First-principles data

1. LaIrAl4 (Cmcm, orthorhombic): r2SCAN elastic stiffness C44 53.9 GPa, elastic stiffness C55 75.7 GPa, elastic stiffness C66 56.7 GPa
2. Cm2Zr2O7 (Fd-3m, cubic): r2SCAN separation of the two highest valence bands in the VBM spin channel 0.10 eV
3. BaGa3Ge (I4mm, tetragonal): r2SCAN resistivity–mean free path product along the worst axis 102 ×10⁻¹⁶ Ω m²
4. Hf2Rh5P (Pbam, orthorhombic): r2SCAN Hf-5d N(EF) per eV per Hf atom 0.018, Rh-4d N(EF) per eV per Rh atom 0.081, P-3p N(EF) per eV per P atom 0.025
5. CaFe3F9 (P21/m, monoclinic): r2SCAN+U distance between the nearest iron and fluorine atoms 1.90 Å, distance between the nearest calcium and fluorine atoms 2.29 Å
6. BaGd2CoO5 (Immm, orthorhombic): r2SCAN+U elastic stiffness C44 43.6 GPa, elastic stiffness C55 88.5 GPa, elastic stiffness C66 40.9 GPa
7. IrNb3S6 (P6322): r2SCAN N(EF) including spin-orbit coupling 0.24 per eV per atom, E_coh (SOC) 5.43 eV per atom
8. CaIr3B2 (P6/mmm, hexagonal): r2SCAN plasma frequency 4.17 eV, Fermi velocity vF (rms) 7.30 ×10⁵ m/s, ρλ 21.3 ×10⁻¹⁶ Ω m², smallest intraband plasma frequency 4.16 eV, ωp,max 4.17 eV, ρλ product along the best axis 20.2 ×10⁻¹⁶ Ω m²
9. AgMgAlCl6 (P-31c): r2SCAN shifted to the HSE06 gap direct absorption onset at α = 1 μm⁻¹ 5.31 eV, calculated absorption onset relative to the band gap 0.65 eV, direct absorption onset at α = 10 μm⁻¹ 5.96 eV, direct absorption coefficient at 589 nm 0.00 per μm, photovoltaic efficiency limit of a 0.5 μm film from direct optical transitions 0.0 %
10. ordered RhSn0.5Si0.5 (Pmmn, orthorhombic): r2SCAN hyperbolic spectral bandwidth Δ(ħω) 0.00 eV, average imaginary part of the interband relative permittivity (800–2500 nm) 19
11. Y2Pt4AuGe3 (P-4m2, tetragonal): r2SCAN distance between the nearest platinum and germanium atoms 2.37 Å, distance between the nearest platinum and gold atoms 2.74 Å, distance between the nearest yttrium and platinum atoms 3.01 Å
12. Cs4TlAg3F12 (Im-3m, cubic): HSE06 calculated electronic band gap 0.00 eV
13. K3CdNp2O9 (P-3m1, trigonal): HSE06 calculated smallest direct band-gap energy Eg,dir 2.21 eV
14. PbCu(CO3)2 (P-1, triclinic): r2SCAN volume 11.9 Å^3/atom
15. RbGd(SeO4)2 (C2/m, monoclinic): r2SCAN mh* along b 5.5 m0, hole effective mass at 7° from [10−1] 5.8 m0, hole effective mass at 4° from [101] 22 m0
16. AgSbS3 (R-3, rhombohedral): r2SCAN+rVV10 average Bader volume per Ag atom 20.2 Å3, average Bader volume per Sb atom 15.4 Å3, average Bader volume per S atom 24.6 Å3